Relaxed structures from a DFT study of the aqueous oxidation of the Si-H bond of Si(SiH3)2F-H (a cluster model of silicon) by H2O2; 3 further explicit waters, multistep oxidation

They can include metastable forms and fragments. Learned potentials proposed many of the starting structures.

An intermediate (1 F, 15 H, 5 O and 3 Si atoms, singlet), relaxed in B3LYP-D4 in a continuum of water:
24
pbc="F F F"
F 2.785 1.818 1.095
Si 1.486 0.691 0.679
Si 2.683 0.021 -1.238
Si -0.004 2.51 0.518
H 1.643 -0.042 1.97
O 0.128 -0.655 0.495
O -0.593 -0.553 -0.767
O -0.315 -2.806 -1.872
O -2.941 -0.294 -0.065
O -1.902 -0.641 2.383
H 4.082 -0.339 -0.867
H 2.118 -1.143 -1.976
H 2.784 1.148 -2.21
H 0.507 3.512 -0.461
H -0.086 3.213 1.832
H -1.399 2.179 0.118
H -1.821 0.147 2.943
H -1.646 -0.422 -0.502
H 0.621 -2.925 -2.108
H -0.518 -3.539 -1.267
H -2.8 -0.345 0.92
H -3.249 0.61 -0.243
H -0.481 -1.49 -1.212
H -1.08 -0.653 1.836
